First-principles data

crystal & symmetry & case & theory & remark & defect formation energy [eV] \\
\hline
ordered Ta1.5Nb0.5VC3 & P4mm & neutral C vacancy (Vac_C) (next to 1 Nb and 5 Ta), pure-element reservoirs, 48-atom supercell & PBEsol & - & 0.5 \\
ordered GaAs0.8Sb0.2 & I-4m2 & neutral interstitial Cu (Cu_i), pure-element reservoirs, 30-atom supercell & SevenNet-l3i5 (machine-learned potential) & - & 1.3 \\
Cu3AsSe4 & Pmn2_1 & neutral antisite Cu on the As sublattice (Cu_As), pure-element reservoirs, 32-atom supercell & PBEsol & - & 0.1 \\
La2Ir4AlSn3 & P-4m2 & neutral Sn vacancy (V_Sn) (5-fold site), pure-element reservoirs, 30-atom supercell & PBEsol & - & 3.0 \\
Ba2Mg6Ge3 & P31m & neutral Mg vacancy (V_Mg) (10-fold site), pure-element reservoirs, 33-atom supercell & r2SCAN+rVV10 & - & 1.3 \\
Sr2Ir2CuSi3 & Amm2 & neutral interstitial O (O_i), pure-element reservoirs, 32-atom supercell & HSE06 & doubtful: it includes the strain energy of another functional's geometry & -3.2 \\
YSc2Pd4In & R-3m & neutral antisite Y on the In sublattice (Y_In), pure-element reservoirs, 32-atom supercell & PBEsol & - & 0.2 \\
ordered Sn0.5Ge0.5Se0.25Te0.75 & R3m & neutral antisite Se on the Sn sublattice (Se_Sn) (3-fold site), pure-element reservoirs, 32-atom supercell & PBEsol & - & 1.5 \\
Ti2Pt2Se5Te3 & P3m1 & neutral Te interstitial, 36-atom cell, from the pure elements & LDA & doubtful: it includes the strain energy of another functional's geometry & 0.4 \\
AgCuAl4 & P3m1 & neutral antisite Ag on the Al sublattice (Ag_Al) (site 4 of 4), pure-element reservoirs, 24-atom supercell & HSE06 & doubtful: it includes the strain energy of another functional's geometry & 0.2 \\
ordered AlAs0.5Sb0.5 & Pmm2 & neutral antisite Al on the As sublattice (Al_As) (site 2 of 2), pure-element reservoirs, 48-atom supercell & PBEsol & doubtful & 3.2 \\
HfTiZn2 & Fm-3m & neutral Hf vacancy, 32-atom cell, from the pure elements & r²SCAN & - & 1.8 \\
Cr2TiHf2N5 & R-3m & neutral antisite Hf on the Ti sublattice (Hf_Ti), pure-element reservoirs, 40-atom supercell & MACE-MPA-0 (machine-learned potential) & - & 0.0 \\
hexagonal RhB & - & neutral antisite Rh on the B sublattice (Rh_B), 32-atom supercell, B-rich conditions & MACE-MPA-0 (machine-learned potential) & - & 4.6 \\
Na2TlPS4 & I-42m & neutral Na vacancy (V_Na), pure-element reservoirs, 32-atom supercell & PBEsol & - & 2.8 \\
Y3ScIr4 & P4/mmm & neutral O interstitial, 32-atom cell, from the pure elements & HSE06 & doubtful: it includes the strain energy of another functional's geometry & -3.0 \\
Ga6N2P3As & P3m1 & neutral N vacancy (V_N) (site 1 of 2), pure-element reservoirs, 36-atom supercell & PBEsol+D3(BJ) & doubtful: it includes the strain energy of another functional's geometry & 1.4 \\
BaMg2MnSe4 & Cmcm & neutral Se vacancy (V_Se) (next to 3 Mg and 1 Mn), pure-element reservoirs, 32-atom supercell & HSE06 & doubtful: it includes the strain energy of another functional's geometry & 3.2 \\
MnFeSi & P3m1 & neutral Fe vacancy (next to 2 Mn and 6 Si), 36-atom cell, from the pure elements & PET-OMat-S (machine-learned potential) & not the ground state & 1.8 \\
ZrTiSi & P31m & neutral antisite Si on the Ti sublattice (Si_Ti), pure-element reservoirs, 27-atom supercell & PET-MAD-S 1.6 (machine-learned potential) & - & 0.7 \\
In5Ga2P3As4 & Cm & neutral In vacancy (V_In) (site 2 of 5), pure-element reservoirs, 42-atom supercell & HSE06 & doubtful: it includes the strain energy of another functional's geometry & 4.2 \\
TiPtAl & P63/mmc & neutral Al-on-Ti antisite, 36-atom cell, from the pure elements & PBEsol & - & 0.5 \\
Ga4Al3As6Sb & Cm & neutral antisite As on the Al sublattice (As_Al) (site 1 of 3), pure-element reservoirs, 56-atom supercell & PET-OMat-S (machine-learned potential) & - & 1.8 \\
ordered Cs0.5Rb0.5Cd0.5Hg0.5Sb & P3m1 & neutral Rb vacancy (V_Rb), pure-element reservoirs, 24-atom supercell & vdW-DF-cx & doubtful: it includes the strain energy of another functional's geometry & 2.8 \\
La6SnP2Se3 & P-1 & neutral P vacancy (V_P), pure-element reservoirs, 36-atom supercell & PBEsol & - & 3.9 \\
SrAg4Ge2 & P2/m & neutral Ag interstitial, 28-atom cell, from the pure elements & r2SCAN+D3(BJ) & doubtful: it includes the strain energy of another functional's geometry & 1.4 \\
Pt2BiSb & P-6m2 & neutral antisite Bi on the Sb sublattice (Bi_Sb), pure-element reservoirs, 32-atom supercell & MACE-MPA-0 (machine-learned potential) & - & 0.2 \\
ordered WS1.5Se0.5 & Pc & neutral interstitial W (W_i), pure-element reservoirs, 48-atom supercell & HSE06+D3(BJ) & doubtful: it includes the strain energy of another functional's geometry & 5.1 \\
LiAg2BiCl6 & R3 & neutral Bi-on-Ag antisite (site 2 of 2), 30-atom cell, from the pure elements & HSE06 & doubtful: it includes the strain energy of another functional's geometry & 1.2 \\
Sc6As5Se & C2/m & neutral interstitial Sc (Sc_i), pure-element reservoirs, 36-atom supercell & r2SCAN+rVV10 & doubtful: it includes the strain energy of another functional's geometry & 4.2 \\
Al4CN2O & I-42m & neutral antisite C on the N sublattice (C_N), pure-element reservoirs, 40-atom supercell & r2SCAN+D3(BJ) & - & 4.6 \\
PtSeTe & P3m1 & neutral Te vacancy (V_Te), pure-element reservoirs, 27-atom supercell & LDA & doubtful: it includes the strain energy of another functional's geometry & 2.7 \\